Simulation summary

At the optB88-vdW level, TiBaS3 (P3m1) shows a hole mass (harmonic mean over directions) of 0.971 m_e, a shear modulus (Hill average) of 10.86 GPa, a Young's modulus (Hill average) of 30.79 GPa, an elastic constant C11 of 76.52 GPa and an elastic constant C12 of 68.47 GPa.
According to DFT-r2SCAN, Al3P2As (Cc) has a hole mass (harmonic mean over directions) of 0.338 m_e.
According to DFT-PBEsol, Pb2O3 (P21/c) (+2.4% uniaxial strain along [100]) has a hole mass (harmonic mean over directions) of 2.757 m_e, an energy relative to the unstrained cell of 2.847 meV/atom and a uniaxial stress, positive in tension of 2.559 GPa.
At the vdW-DF level, ZnCdMg6O8 (C2/m) (+1.5% uniaxial deformation along [100]) shows a hole mass (harmonic mean over directions) of 1.112 m_e, an energy relative to the unstrained cell of 1.979 meV/atom and a uniaxial stress, positive in tension of 3.898 GPa.